Computed values

crystal & space group & method & computed derivative of the energy gap with respect to ln V [eV] & dE_g/dP [meV per GPa] & computed hydrostatic deformation potential of the lowest direct gap (dE_g^dir/dlnV) [eV] \\
\hline
Cu2ZnSiS4 & Pmn21 & DFT (PBEsol) & -4.87 & 53.9 & -4.87 \\
RbCu3O2 & C2/c & DFT (r2SCAN) & -0.73 & 54.3 & -0.73 \\